First-principles data

SiH$_{2}$I$_{2}$ on Si-terminated CoSi$_{2}$(111); rev-vdW-DF2 (remark: this method missed its lab check on binding energies); harmonic free energy of adsorption at 10 Pa (200 °C) 0.76 eV; harmonic free energy of adsorption at 10 Pa (300 °C) 1.01 eV; harmonic free energy of adsorption at 10 Pa (400 °C) 1.26 eV
amorphous InGaZnO4 with 6.9 OH per nm², N atom (bonded to 2 C and Zr, and to Ga of the surface) of intact adsorbed Zr(NMe2)4, coverage 0.86 per nm²; HSE06 ΔSCF on r2SCAN+rVV10 geometries (remark: not checked against measurements; one small patch, and a learned potential made the glass; the surface is metastable, as it has a lower form; at best metastable, as a reacted form is lower); core-level N 1s binding-energy shift (relative to N bonded to 2 C and Zr in gaseous Zr(NMe2)4) 0.62 eV
tetragonal PbTiO$_{3}$(001) film (space group P4mm) between two short-circuited SrO-terminated SrRuO$_{3}$(001) electrodes, 17 cation planes thick, ending in TiO2, cubic perovskite SrRuO3 strained to fit the film, abrupt single-domain model, with Sn in place of all the outermost cations at its top interface, polarized toward the top interface; RPBE on r2SCAN+rVV10 geometries (remark: not checked against measurements; sensitive to spin; a band edge is near the Fermi level in r2SCAN+rVV10, so carriers may spill into the film); out-of-plane electric field in the film (negative if it opposes the polarization) -3.7 MV/cm
the reaction Ti(NH3)F3* → Ti(NH3)F2* + F* on N/Ti-terminated TiN(100); rev-vdW-DF2; Ti-F distance in the transition state (breaking bond) 3.06 Å; magnitude of the transition state's imaginary frequency (rigid slab) 48 cm-1; net Bader charge on the adsorbate in the transition state -0.36 e; zero-point correction to the forward barrier 0.00 eV
gas-phase reaction MoH2Cp2 + cyclo[OSiH2OSiH2OSiH2] → MoH(OSiH2OSiH2OSiH3)Cp2, second reactant: a molecular model of a siloxane ring of three Si; surface modeled: silica; ωB97X-D3(BJ); Mo-H distance (reacting bond in the first reactant) 1.67 Å; Mo-H Mayer bond order (reacting bond in the first reactant) 0.84; Hirshfeld charge on the Mo in the first reactant 0.35 e; Si-O distance (reacting bond in the second reactant) 1.64 Å; Si-O Mayer bond order (reacting bond in the second reactant) 1.11; Hirshfeld charge on the Si at the reaction site in the second reactant 0.51 e
gas-phase reaction Al(SMe)3 → Al(SMe)2 + SMe; r2SCAN-D4//PBE0-D3(BJ) (remark: not checked against measurements); bond dissociation enthalpy at 298 K 350.7 kJ/mol
gas-phase reaction GeMe3(NiPr2) → GeHMe3 + iPrN=CMe2; r2SCAN-D4//PBE0-D3(BJ) (remark: not checked against measurements); activation enthalpy at 298 K (one step) 271.2 kJ/mol
β-silicon nitride [P6$_{3}$/m, no. 176], $\mathrm{S_{N}}$, at the N site with 3 Si neighbors (average distance 1.74 Å), spin moment 1 μB in the -2 charge state and 0 μB in the -3 charge state, with the -3 charge state in a metastable structure; HSE06 (remark: it has rearranged away from the named sites; one charge is never the lowest (negative U)); mass-weighted displacement ΔQ between the charge states (-2/-3) 2.60 amu^½ Å; largest displacement of an atom between the charge states (-2/-3) 0.26 Å